First-principles data

According to r2SCAN+rVV10//rev-vdW-DF2, the reaction chd* → cyclo[CH2CHCHCHCHCH]* + H* on Mo(110) precovered with 1.7 PhEt per nm² (1.75 nm² cell, PhEt: ethylbenzene, chd: 1,3-cyclohexadiene) (remark: the same calculation in rev-vdW-DF2 missed its lab check on clean surfaces' barriers; the layer rearranges into a higher form than its reference, and a lower one may exist; the search may have missed a lower arrangement of the layer; any barrier to entering the layer is left out) has a transition-state level on the energy profile, with the gas-phase reactant as zero of -2.19 eV.